When KLi₃Fe(C₂O₄)₃ (#15) is calculated with r2SCAN+U, the saturation magnetisation μ_0M_s is 0.17 T.